Simulation summary

B2GP-PLYP-D3(BJ)//ωB97X-D3(BJ) predicts that the reaction ZrCl4(CO)(g) + e⁻ → ZrCl4⁻(g) + CO⁺(g) + e⁻ (remark: not checked against measurements) has a reaction threshold energy from thermochemistry at 0 K of 12.78 eV.

B2GP-PLYP-D3(BJ)//ωB97X-D3(BJ) predicts that the gas-phase dissociative electron attachment e⁻ + Mo(CO)2(CNMe) → Mo(CO)(CNMe)⁻ + CO (CNMe: methyl isocyanide) (remark: not checked against measurements; spin-contaminated) has a reaction threshold energy from thermochemistry at 0 K of 1.67 eV.

r2SCAN-D4//ωB97X-D3(BJ) gives the Br⁻ + B channel in DEA to gaseous BBr (remark: not checked against measurements) a reaction threshold energy from thermochemistry at 0 K of 1.12 eV.

r2SCAN-D4//ωB97X-D3(BJ) predicts that Cl-atom loss on electron ionization of gaseous BClBr2 (products: BBr2⁺ + Cl + 2 e⁻) (remark: not checked against measurements) has a reaction threshold energy from thermochemistry at 0 K of 12.14 eV.

PBE0-D3(BJ)//ωB97X-D3(BJ) predicts that the dissociative attachment process e + OsCl3 → Cl⁻ + OsCl2 in the gas phase (remark: not checked against measurements) has a reaction threshold energy from thermochemistry at 0 K of -0.27 eV.

PBE0-D3(BJ)//ωB97X-D3(BJ) predicts that the gas-phase dissociative ionization e⁻ + SiMe2 → SiMe + CH3⁺ + 2 e⁻ (remark: not checked against measurements) has a reaction threshold energy from thermochemistry at 0 K of 13.05 eV.

ωB97M-V//ωB97X-D3(BJ) predicts that the InH2⁻ + PH3 channel of dissociative attachment to InH2(PH3) in the gas phase (remark: not checked against measurements) has a reaction threshold energy from thermochemistry at 0 K of -1.06 eV.

ωB97M-V//ωB97X-D3(BJ) predicts that the gas-phase dissociative electron attachment e⁻ + C5Me5 → C9H12 (SMILES CC1=C(C)C(C)=C(C)[C]1) + CH3⁻ (parent molecule: pentamethylcyclopentadienyl radical) (remark: not checked against measurements) has a reaction threshold energy from thermochemistry at 0 K of 4.49 eV.

r2SCAN-D4//ωB97X-D3(BJ) gives the gas-phase dissociative ionization e⁻ + chd → C6H7⁺ (SMILES [CH]1C=CC=CC1) + H + 2 e⁻ (parent molecule: 1,3-cyclohexadiene) a reaction threshold energy from thermochemistry at 0 K of 9.66 eV.

ωB97M-V//ωB97X-D3(BJ) predicts that the gas-phase dissociative ionization e⁻ + RhCp(PMe3) → Rh(PMe3) + Cp⁺ + 2 e⁻ (remark: not checked against measurements; a ground state's spin is unsure) has a reaction threshold energy from thermochemistry at 0 K of 11.21 eV.

ωB97M-V//ωB97X-D3(BJ) gives the gas-phase dissociative electron attachment e⁻ + PhCN → Ph⁻ + CN (parent molecule: benzonitrile) (remark: not checked against measurements) a reaction threshold energy from thermochemistry at 0 K of 4.90 eV.

B2GP-PLYP-D3(BJ)//ωB97X-D3(BJ) predicts that the gas-phase dissociative electron attachment e⁻ + VF4 → VF3 + F⁻ (remark: not checked against measurements; a structure keeps a stray imaginary mode) has a reaction threshold energy from thermochemistry at 0 K of 1.29 eV.

r2SCAN-D4//ωB97X-D3(BJ) gives the gas-phase dissociative electron attachment e⁻ + RuCpMe(CO)2 → RuCp(CO)2⁻ + CH3 (remark: not checked against measurements) a reaction threshold energy from thermochemistry at 0 K of 0.31 eV.

PBE0-D3(BJ)//ωB97X-D3(BJ) gives the gas-phase dissociative ionization e⁻ + 4-CF3C6H4NH2 → C7H5F3N⁺ (SMILES [NH]c1ccc(C(F)(F)F)cc1) + H + 2 e⁻ (parent molecule: 4-(trifluoromethyl)aniline) a reaction threshold energy from thermochemistry at 0 K of 12.40 eV.

ωB97M-V//ωB97X-D3(BJ) predicts that the gas-phase dissociative ionization e⁻ + Rh(CO)3 → Rh(CO)2⁺ + CO + 2 e⁻ (remark: not checked against measurements; a ground state's spin is unsure) has a reaction threshold energy from thermochemistry at 0 K of 8.91 eV.

ωB97M-V//ωB97X-D3(BJ) gives S-atom loss on electron ionization of gaseous RuS2 (products: RuS⁺ + S + 2 e⁻) (remark: not checked against measurements; unsure, as CCSD(T) disagrees; a ground state's spin is unsure) a reaction threshold energy from thermochemistry at 0 K of 11.74 eV.

PBE0-D3(BJ)//ωB97X-D3(BJ) predicts that electron-impact ion-pair formation from gas-phase MoCl2Br giving MoCl2⁺ and Br⁻ (remark: not checked against measurements) has a reaction threshold energy from thermochemistry at 0 K of 8.73 eV.

CCSD(T)//ωB97X-D3(BJ) predicts that Cl-atom loss on electron ionization of gaseous HfFCl3 (products: HfFCl2⁺ + Cl + 2 e⁻) (remark: not checked against measurements) has a reaction threshold energy from thermochemistry at 0 K of 13.11 eV.

r2SCAN-D4//ωB97X-D3(BJ) gives the dissociative attachment process e + CF2Cl2 → F⁻ + CFCl2 in the gas phase (remark: not checked against measurements) a reaction threshold energy from thermochemistry at 0 K of 1.46 eV.

PBE0-D3(BJ)//ωB97X-D3(BJ) gives the gas-phase dissociative ionization e⁻ + TeMe(SMe) → Te(SMe) + CH3⁺ + 2 e⁻ (remark: not checked against measurements) a reaction threshold energy from thermochemistry at 0 K of 12.09 eV.

ωB97M-V//ωB97X-D3(BJ) gives the gas-phase dissociative ionization e⁻ + AlH(SMe) → Al(SMe)⁺ + H + 2 e⁻ (remark: not checked against measurements) a reaction threshold energy from thermochemistry at 0 K of 9.89 eV.

PBE0-D3(BJ)//ωB97X-D3(BJ) gives the gas-phase dissociative ionization e⁻ + MoCpH → MoCp + H⁺ + 2 e⁻ (remark: not checked against measurements; a ground state's spin is unsure) a reaction threshold energy from thermochemistry at 0 K of 16.63 eV.

r2SCAN-D4//ωB97X-D3(BJ) predicts that the dissociative attachment process e + ZrF(NH2) → F⁻ + Zr(NH2) in the gas phase (remark: not checked against measurements; a ground state's spin is unsure) has a reaction threshold energy from thermochemistry at 0 K of 3.58 eV.

PBE0-D3(BJ)//ωB97X-D3(BJ) predicts that the gas-phase dissociative ionization e⁻ + NsBu2 → CH3CH2CH(CH3)NC(CH3)CH2CH3⁺ + H + 2 e⁻ (parent molecule: di-sec-butylaminyl radical) (remark: not checked against measurements) has a reaction threshold energy from thermochemistry at 0 K of 9.04 eV.

PBE0-D3(BJ)//ωB97X-D3(BJ) predicts that the dissociative attachment process e + GeOF2 → O⁻ + GeF2 in the gas phase (remark: not checked against measurements) has a reaction threshold energy from thermochemistry at 0 K of 1.45 eV.

CCSD(T)//ωB97X-D3(BJ) predicts that the gas-phase ion-pair formation e⁻ + BCl3(OMe2) → BCl3⁻ + Me2O⁺ + e⁻ (remark: not checked against measurements) has a reaction threshold energy from thermochemistry at 0 K of 10.00 eV.

r2SCAN-D4//ωB97X-D3(BJ) predicts that the gas-phase dissociative ionization e⁻ + NbEtF4 → NbEtF3 + F⁺ + 2 e⁻ (remark: not checked against measurements) has a reaction threshold energy from thermochemistry at 0 K of 23.09 eV.

B2GP-PLYP-D3(BJ)//ωB97X-D3(BJ) predicts that the gas-phase dissociative ionization e⁻ + AlMe3(OH2) → AlMe2(OH2)⁺ + CH3 + 2 e⁻ (remark: not checked against measurements) has a reaction threshold energy from thermochemistry at 0 K of 8.49 eV.

PBE0-D3(BJ)//ωB97X-D3(BJ) predicts that the process SiH2I(g) + e⁻ → SiHI(g) + H⁺(g) + 2e⁻ (remark: not checked against measurements) has a reaction threshold energy from thermochemistry at 0 K of 16.21 eV.

ωB97M-V//ωB97X-D3(BJ) gives the reaction CF3OCF=CF2(g) + e⁻ → CF3OCCF2⁺(g) + F⁻(g) + e⁻ (parent molecule: perfluoro(methyl vinyl ether)) (remark: not checked against measurements) a reaction threshold energy from thermochemistry at 0 K of 10.80 eV.

r2SCAN-D4//ωB97X-D3(BJ) gives dissociative electron attachment to gas-phase RuCl2Br2 yielding RuClBr2⁻ + Cl (remark: not checked against measurements) a reaction threshold energy from thermochemistry at 0 K of -0.75 eV.

PBE0-D3(BJ)//ωB97X-D3(BJ) gives the gas-phase dissociative ionization e⁻ + InMe(NMe2)2 → In(NMe2)2 + CH3⁺ + 2 e⁻ (remark: not checked against measurements) a reaction threshold energy from thermochemistry at 0 K of 12.52 eV.